{"formula": "TlGdSe2", "sg": "R-3m, no. 166", "case": "gadolinium-155 Mössbauer spectra", "xc": "r2SCAN+rVV10", "Gd isomer shift relative to the SmPd3 source [mm/s]": 0.52, "Gd quadrupole coupling constant [mm/s]": 0.98, "electric field gradient V_zz at Gd [×10²¹ V/m²]": 2.22, "asymmetry parameter of the electric field gradient at Gd": 0.06}
{"formula": "GdTi6Sn4", "sg": "R-3m, no. 166", "case": "gadolinium-155 Mössbauer spectra", "xc": "DFT-r2SCAN", "Gd isomer shift relative to the SmPd3 source [mm/s]": 0.56, "Gd quadrupole coupling constant [mm/s]": -3.12, "electric field gradient V_zz at Gd [×10²¹ V/m²]": -7.09, "asymmetry parameter of the electric field gradient at Gd": 0.00}
{"formula": "NaGdAs2O7", "sg": "C2, no. 5", "case": "gadolinium-155 Mössbauer spectra", "xc": "DFT-r2SCAN", "Gd isomer shift relative to the SmPd3 source [mm/s]": 0.52, "Gd quadrupole coupling constant [mm/s]": 2.68, "electric field gradient V_zz at Gd [×10²¹ V/m²]": 6.09, "asymmetry parameter of the electric field gradient at Gd": 0.27}
{"formula": "GdYAg2Se4", "sg": "Cmm2, no. 35", "case": "gadolinium-155 Mössbauer spectra", "xc": "DFT-r2SCAN", "Gd isomer shift relative to the SmPd3 source [mm/s]": 0.54, "Gd quadrupole coupling constant [mm/s]": -0.28, "electric field gradient V_zz at Gd [×10²¹ V/m²]": -0.64, "asymmetry parameter of the electric field gradient at Gd": 0.23}
{"formula": "Gd3Mg3Hg2Zn", "sg": "P-62m, no. 189", "case": "gadolinium-155 Mössbauer spectra", "xc": "DFT-r2SCAN", "Gd isomer shift relative to the SmPd3 source [mm/s]": 0.37, "asymmetry parameter of the electric field gradient at Gd": 0.51}
{"formula": "GdY3(PO4)4", "sg": "Cm, no. 8", "case": "gadolinium-155 Mössbauer spectra", "xc": "DFT-r2SCAN", "Gd isomer shift relative to the SmPd3 source [mm/s]": 0.58, "Gd quadrupole coupling constant [mm/s]": -2.39, "electric field gradient V_zz at Gd [×10²¹ V/m²]": -5.43, "asymmetry parameter of the electric field gradient at Gd": 0.29}
{"formula": "GdMnSi", "sg": "P4/nmm", "case": "155Gd Mössbauer spectrum", "xc": "DFT-r2SCAN", "Gd isomer shift relative to the SmPd3 source [mm/s]": 0.43, "Gd quadrupole coupling constant [mm/s]": -1.27, "electric field gradient V_zz at Gd [×10²¹ V/m²]": -2.88, "asymmetry parameter of the electric field gradient at Gd": 0.41}
{"formula": "GdOsB2", "sg": "Pnma, no. 62", "case": "gadolinium-155 Mössbauer spectra", "xc": "DFT-r2SCAN", "Gd isomer shift relative to the SmPd3 source [mm/s]": 0.37, "Gd quadrupole coupling constant [mm/s]": 3.48, "electric field gradient V_zz at Gd [×10²¹ V/m²]": 7.90, "asymmetry parameter of the electric field gradient at Gd": 0.15}
{"formula": "BaGdAuTe3", "sg": "Cmcm", "case": "155Gd Mössbauer spectrum", "xc": "r2SCAN+rVV10", "Gd isomer shift relative to the SmPd3 source [mm/s]": 0.60, "Gd quadrupole coupling constant [mm/s]": -1.89, "electric field gradient V_zz at Gd [×10²¹ V/m²]": -4.29, "asymmetry parameter of the electric field gradient at Gd": 0.92}
{"formula": "Tl3GdI6", "sg": "C2, no. 5", "case": "gadolinium-155 Mössbauer spectra", "xc": "r2SCAN+rVV10", "Gd isomer shift relative to the SmPd3 source [mm/s]": 0.54, "Gd quadrupole coupling constant [mm/s]": 0.38, "electric field gradient V_zz at Gd [×10²¹ V/m²]": 0.87, "asymmetry parameter of the electric field gradient at Gd": 0.43}
{"formula": "GdCrB4", "sg": "Pbam", "case": "155Gd Mössbauer spectrum", "xc": "DFT-r2SCAN", "Gd isomer shift relative to the SmPd3 source [mm/s]": 0.48, "Gd quadrupole coupling constant [mm/s]": -2.32, "electric field gradient V_zz at Gd [×10²¹ V/m²]": -5.27, "asymmetry parameter of the electric field gradient at Gd": 0.77}
{"formula": "Gd2YMg3AgAu2", "sg": "Amm2, no. 38", "case": "gadolinium-155 Mössbauer spectra", "xc": "DFT-r2SCAN", "Gd isomer shift relative to the SmPd3 source [mm/s]": 0.29, "Gd quadrupole coupling constant [mm/s]": 2.98, "electric field gradient V_zz at Gd [×10²¹ V/m²]": 6.78, "asymmetry parameter of the electric field gradient at Gd": 0.34}